Simulation summary

Crystal & Case & Theory & Remark & Ns↑ − Ns↓ in the atom's PAW sphere [electrons] & α minus β p-electron population in the atom's PAW sphere [electrons] \\
\hline
a-InGaZnO4 (cooling rate 270 K/ps) & O atom (neighbours Ga at 1.94 Å (which has 3 O), In at 2.11 Å (5 O), In at 2.20 Å (5 O), In at 2.28 Å (6 O); 3.57 Å from the defect) at an O vacancy holding one H (charge 0; as H on metal; the missing O was bonded to 2 In and 1 Ga; nearest metals Ga at 1.9 Å, In at 2.3 Å, Zn at 2.7 Å, In at 2.7 Å and In at 3.6 Å) & r²SCAN & a learned potential made the glass; it may ionize in a larger cell; this form is never the stable one in HSE06 & 0.009 & 0.042 \\